amorphous InGaO_x (In/Ga = 1/1), In atom (with a share of the trapped electrons; neighbours O at 2.07, 2.13, 2.20 and 2.22 Å; nearest metal Ga at 2.99 Å; 1.97 Å from the defect) at an O vacancy (charge 0; the missing O was bonded to 3 In; nearest metals In at 1.8 Å, In at 2.0 Å, In at 2.0 Å, Ga at 3.2 Å and In at 3.6 Å)
functional: LAK ΔSCF on r2SCAN geometries
remark: not checked against measurements; a learned potential made the glass
ΔBE(In 3d) relative to the In mean in the defect-free film: 0.18 eV

Si(100)-(2×1):H with one H on each dimer atom, etch step (*Si)2SiF2 + H2O(g) → (*Si)SiF2(OH) + *SiH (H2O breaking the Si-Si back bond; once the site has reacted with 1 HF), 1.18 nm² supercell
functional: ωB97M-V//r2SCAN+rVV10 with a CCSD(T) cluster correction
remark: r2SCAN+rVV10 missed its lab check on barriers
reaction barrier with respect to the adsorbed reactant: 1.49 eV
energy of the TS referenced to the separated reactants: 1.24 eV
reverse reaction barrier: 2.12 eV
max_(i<j) (E$_j$ − E$_i$) along the reaction path: 1.49 eV

short-circuited VN(111)/wz-AlN(0001)/VN(111) heterostructure with each electrode terminated by its N plane, film thickness 8 cation planes, misfit strain taken up by rock-salt VN, sharp interfaces, no domain walls, P directed away from the interface at plane 1
functional: r2SCAN+rVV10
remark: not checked against measurements; the electrode is strained by up to 5.6%; an electrode reconstructed
layer-resolved out-of-plane cation–anion polar shift (cation layer 7): 0.60 angstrom
layer-resolved out-of-plane cation–anion polar shift (cation layer 8): 0.63 angstrom

NH$_3$ on β-Si$_3$N$_4$(10$\bar{1}$0) with surface coverages of 4.5 NH$_2$/nm² and 4.5 NH/nm², non-dissociative adsorption, θ = 0.76 nm⁻²
functional: RPBE-D3//r2SCAN+rVV10
remark: not checked against measurements
adsorption energy, negative when adsorption is favourable: -0.39 eV

monoclinic O$_2$Zr, point defect As$_\text{O}$, net charge -1, at the O lattice position having 3 Zr atoms 2.05 to 2.16 Å away
functional: r²SCAN
average Bader charge of 3 O atoms 2.9 Å from the defect center: -1.36 e
Q_O (Bader, single atom at r = 3.0 Å from the defect centre): -1.31 e
Q_Zr (Bader, single atom at r = 3.1 Å from the defect centre): 2.63 e
Q_O (Bader, single atom at r = 3.1 Å from the defect centre): -1.35 e
average Bader charge of 2 O atoms 3.2 Å from the defect center: -1.31 e
Q_O (Bader, single atom at r = 4.8 Å from the defect centre): -1.30 e

B$_4$C [#8], point defect As$_\text{C}$, lattice site of multiplicity 2 and Wyckoff letter a, bonded to 6 B, bond lengths averaging 1.74 Å
functional: DD-RSH-CAM
distance between As and its nearest neighbor B in the +1 charge state: 1.87 angstrom
As displacement from the ideal lattice site, charge state +1: 0.18 angstrom
distance between As and its nearest neighbor B in the -1 charge state: 1.91 angstrom
As displacement from the ideal lattice site, charge state -1: 0.29 angstrom

V8N [P42/mnm], r2SCAN structure
functional: r²SCAN
ballistic conductance per unit area across the (001) plane: 1.07 ×10¹⁵ S/m²
ballistic conductance per unit area across the (100) plane: 0.630 ×10¹⁵ S/m²
ballistic conductance per unit area across the (110) plane: 0.652 ×10¹⁵ S/m²
ballistic conductance per unit area across the (101) plane: 1.03 ×10¹⁵ S/m²
ballistic conductance per unit area across the (111) plane: 0.999 ×10¹⁵ S/m²

methyl-terminated amorphous SiO$_2$ with residual OH (2.8 Si-CH$_3$ and 1.4 OH per nm²), a model of SiOCH, reaction O-[C3H9Si]* + SiH2(NEt2)2 → O-SiH2(NEt2)* + [C3H9Si]NEt2 (SiH2(NEt2)2 = bis(diethylamino)silane) at a full inhibitor layer of (dimethylamino)trimethylsilane (bound by SiMe3(NMe2) + H* → SiC3H9* + C2H7N; 0.7 per nm²), lateral cell area 1.45 nm², under 10 Pa of gas
functional: transition-state theory on r2SCAN+rVV10
remark: not checked against measurements; an unconfirmed saddle; one patch of a glass that a learned potential made; the slab may have a lower form; with estimated vibrations
log10(r$_{net}$ / s⁻¹) per site at 150 °C, competing reactions neglected: -17.4
log10(r$_{net}$ / s⁻¹) per site at 250 °C, competing reactions neglected: -14.7
log10(r$_{net}$ / s⁻¹) per site at 350 °C, competing reactions neglected: -12.9

TiN (titanium nitride), r2SCAN-relaxed structure
functional: LAK + Boltzmann transport with a constant mean free path
remark: not checked against measurements
orbital magnetoresistance with the field perpendicular to the current (three-axis average, field × mean free path = 100 T nm): 0.24 %
orbital magnetoresistance with the field perpendicular to the current (three-axis average, field × mean free path = 1000 T nm): 7.8 %
orbital Δρ/ρ (B ∥ I, three-axis average, Bℓ = 100 T nm): 0.10 %
orbital Δρ/ρ (B ∥ I, three-axis average, Bℓ = 1000 T nm): 2.0 %

gas-phase dissociative electron attachment e⁻ + TiMe → Ti⁻ + CH3
functional: CCSD(T)//ωB97X-D3(BJ)
remark: not checked against measurements
thermodynamic threshold (T = 0 K): 2.09 eV

4H-SiC [P63mc], Ag on Si's site, 4H polytype, hexagonal (h) Si site, neutral, 3 unpaired electrons
functional: r2SCAN + T-matrix
remark: not checked against measurements; leaves out scattering by the defect's spin or reorientation
ν$_{res}$ for phonon scattering: 3.7 THz

α-Al$_2$O$_3$ [#167], point defect O$_\text{i}$, defect charge of -2
functional: r²SCAN
average Bader charge of 2 O atoms 1.1 Å from the defect center: -1.66 e
average Bader charge of 2 Al atoms 1.6 Å from the defect center: 2.51 e
average Bader charge of 2 Al atoms 2.2 Å from the defect center: 2.50 e
average Bader charge of 2 O atoms 2.6 Å from the defect center: -1.68 e
average Bader charge of 2 O atoms 2.7 Å from the defect center: -1.67 e
average Bader charge of 2 O atoms 2.9 Å from the defect center: -1.66 e

In-Ga-Zn oxide (amorphous, 10:1:1 metal atomic ratio), In atom (bonded to 4 O; to 5 O without the defect; 2.67 Å from the defect) at an O vacancy holding one H (charge +1; as H on metal; the missing O was bonded to 2 In and 1 Ga; nearest metals Ga at 2.0 Å, In at 2.4 Å, In at 2.7 Å, In at 3.1 Å and In at 3.3 Å)
functional: HSE06 on r2SCAN geometries
remark: such values missed their lab check, which had only other elements; a learned potential made the glass
¹¹⁵In quadrupolar coupling constant C_Q: -245 MHz

single Ti atom on free-standing graphene with a C monovacancy
functional: rev-vdW-DF2 on r2SCAN+rVV10 geometries
remark: not checked against measurements; leaving the opening costs more
energy barrier for passing through the monolayer from the landing site: 3.76 eV

rupture by HF in an aqueous medium of the silicon-silicon bond in the SiH$_2$(OH)-Si(SiH$_3$)(GeH$_3$)$_2$ cluster used to model SiGe, 3 extra explicit H2O, [etchant] = 1 M, associative pathway
functional: B3LYP-D4/C-PCM
remark: this method missed its lab check
rise in G at 25 °C evaluated between the same two points as the ωB97M-V barrier: 82.7 kJ/mol

phosphorus at the (10$\bar{1}$2)[1$\bar{2}$10] symmetric tilt grain boundary in hcp ruthenium, optimal segregation site, A = 0.69 nm² per solute atom
functional: r²SCAN
nearest Ru neighbour distance from the P solute: 2.47 angstrom
Bader charge of solute P: -0.33 e
phosphorus solute atomic volume from Voronoi analysis: 12.4 Å3

dipolar dissociation (DD) channel e⁻ + YH$_2$(OH) → H⁻ + [YH(OH)]⁺ + e⁻ (gas phase)
functional: B2GP-PLYP-D3(BJ)//ωB97X-D3(BJ)
remark: not checked against measurements
thermodynamic threshold (T = 0 K): 8.29 eV

initially bare Pt(111), after adsorbing 1.2 I per nm², 0.80 nm² cell
functional: rev-vdW-DF2//r2SCAN+rVV10
remark: r2SCAN+rVV10 missed its lab check on level shifts; r2SCAN+rVV10's magnetism here may be an artefact
E$_{vac}$ − E$_F$: 5.24 eV
ΔΦ relative to the unmodified surface: -0.69 eV

monoclinic HfO$_2$, point defect S$_\text{O}$, 3-fold Hf-coordinated O site, mean distance 2.08 Å, total magnetic moment 0 μB for q = 0 and 1 μB for q = -1
functional: HISS + one-dimensional multiphonon theory with HSE06 coupling
remark: from an extrapolated curve; near or past the s-wave limit, so it only shows fast capture; such values missed their lab check badly, and real capture can be far faster
σ$_n$(T = 300 K) for direct multiphonon capture of an electron at a defect of charge 0: 3.4e-15 cm²

gaseous C10H15 (SMILES [CH2]C1=C(C)C(C)C(C)=C1C)
functional: ωB97M-V//ωB97X-D3(BJ)
remark: not checked against measurements
adiabatic IP: 6.65 eV

initially bare a-InGaZnO$_4$ after replacement of 6.0 O/nm² with Br (2 Br per O replaced), removal of one surface atom as ZnBr2(g), 1.16 nm² supercell
functional: RPBE//r2SCAN+rVV10
remark: not checked against measurements; a rebuilt layer, which a real surface needn't reach; an upper bound; one patch of a glass that a learned potential made
lowest-energy removal cost among the sites examined, any ligands taken off the surface: 1.08 eV

MgO (magnesium oxide), H$_\text{i}$-H$_\text{i}$ complex, charge -1, spin 1/2, about D2h symmetry, nucleus: Mg with 1 H at 2.04 Å and 6 O at 2.04 to 2.19 Å, 2.04 Å from the atom with the most spin, mean of 4 alike
functional: HSE
remark: this charge is never the stable one; the isotropic part lacks core polarization
²⁵Mg Fermi contact term a$_{iso}$: -1.94 MHz
axial component b of the ²⁵Mg hyperfine tensor (A$_∥$ = A$_{iso}$ + 2b): -0.84 MHz

gaseous MoCl4(NCMe), name: (acetonitrile)tetrachloromolybdenum
functional: binary-encounter-Bethe (BEB) theory on Hartree-Fock orbitals with an ωB97M-V threshold
remark: not checked against measurements; Hartree-Fock's electronic state may differ from DFT's
⟨σ$_{ion}$ v⟩ for Maxwellian electrons at kT_e = 2 eV: 5.6e-16 m³/s
⟨σ$_{ion}$ v⟩ for Maxwellian electrons at kT_e = 3 eV: 4.4e-15 m³/s
⟨σ$_{ion}$ v⟩ for Maxwellian electrons at kT_e = 5 eV: 2.9e-14 m³/s
⟨σ$_{ion}$ v⟩ for Maxwellian electrons at kT_e = 10 eV: 1.5e-13 m³/s

7.5 O atoms per nm² between two MnP-type PtSi(010) crystals, stack given from the bottom upwards, close-packed rows aligned
functional: GGA-PBEsol
remark: the same calculation in r2SCAN missed its lab check; an idealized interface; the parted faces rebuild; a lower structure may exist
work of separation along the weakest cleavage plane: 1.33 J/m2

B1-phase AlN with Zn occupying 8.33% and V occupying 4.17% of cation sites, unstressed, disorder represented by a single Al$_{42}$Zn$_4$V$_2$N$_{48}$ quasirandom cell
functional: r2SCAN+rVV10
effective number of nearest neighbors of Al: 5.9
average bond length of Al: 2.022 angstrom
effective number of nearest neighbors of V: 5.4
average bond length of V: 1.963 angstrom
effective number of nearest neighbors of Zn: 5.9
average bond length of Zn: 2.120 angstrom

amorphous In-Ga-Zn oxide (In:Ga:Zn = 2:3:1), O atom (bonded to 1 In, 2 Ga and 1 Zn; 2.49 Å from the defect) at an O vacancy holding one H (charge +1; as H on metal; the missing O was bonded to 1 In and 2 Ga; nearest metals Ga at 1.8 Å, In at 2.2 Å, Ga at 2.9 Å, Ga at 3.4 Å and Ga at 3.6 Å)
functional: LAK on r2SCAN geometries
remark: such values missed their lab check; a learned potential made the glass; includes a lasting rearrangement of the glass
¹⁷O quadrupolar coupling constant C_Q: 2.60 MHz

amorphous SiO$_2$ (OH/Si = 1/6, modeled as Si$_{36}$O$_{75}$H$_6$), reaction Si-O + H2O → Si-OH + H-O of one molecule with one Si-O bond, single typical site, bond length 1.61 Å, target Si coordination: 4 O, leaving O coordination: 2 Si, bond angle at O: 171°, molecule alongside but not yet reacted
functional: r2SCAN+rVV10
remark: the glass is a bond-switching model
QTAIM charge of the attacked Si center: 3.28 e
leaving O Bader charge: -1.64 e
Bader charge of the oxygen from the molecule: -1.26 e
Bader effective charge of the H atom that undergoes transfer: 0.63 e

layer of atomic F on the Ni/Si-terminated NiSi(111) surface, axes b < a < c, 5.2 F atoms/nm²
functional: rev-vdW-DF2
remark: this method missed its lab check on pure metals
mean adsorption energy per F atom (F taken from gaseous HF minus ½ H2, negative if exothermic): -1.60 eV

gaseous Bi(vinyl), name: vinylbismuth
functional: PBE0-D3(BJ)//ωB97X-D3(BJ)
remark: the singlet is spin-contaminated, so the true gap is probably about twice this
ΔE(triplet → singlet) excluding zero-point energy: 0.30 eV

V_O at the 180° domain wall parallel to (010) in the polar orthorhombic Pca2₁ phase of Hf$_{0.5}$Zr$_{0.5}$O$_2$, tetragonal distortion pattern retained, polar layers in registry, alternating cation planes along [001], q = +1, defect at fractional coordinates (0.25, 0.75, 0.25) of the nonpolar parent, 3-coordinate O site, 53 Å² of wall per defect
functional: LDA on r2SCAN+rVV10 geometries
remark: not checked against measurements; the wall slides freely from some places; the wall is held partway through a step, so it depends on the defects' spacing; uncorrected for its images' field, which can attract the wall
defect binding energy at the domain wall, where positive values favour binding: 0.196 eV

free pair of neutral rubidium and tin atoms, energetically most favorable electronic state identified
functional: scalar-relativistic r2SCAN
E$_{HOMO}$ at R = 0.7 Å: -3.11 eV
E$_{HOMO}$ at R = 0.8 Å: -2.99 eV
E$_{HOMO}$ at R = 0.9 Å: -3.00 eV
E$_{HOMO}$ at R = 1 Å: -3.05 eV
E$_{HOMO}$ at R = 1.1 Å: -3.06 eV
E$_{HOMO}$ at R = 1.2 Å: -3.04 eV

N$_2$_i molecule in a-In-Ga-Zn-O at an In:Ga:Zn atomic ratio of 1:3:2, Fermi level at the bottom of the conduction band, with N$_2$ gas as the reference state
functional: r²SCAN
remark: a learned potential made the glass; not checked against measurements; without dispersion
standard deviation of the energy of formation at charge 0 across sites neighbouring voids: 0.30 eV